{"formula": "LiNbO3-type zinc metatitanate", "case": "+1.5% (0001) biaxial strain", "xc": "HSE06", "calculated lowest direct bandgap [eV]": 4.650, "experiment": "unstrained ZnTiO3 (R-3): band gap 3.1 eV"}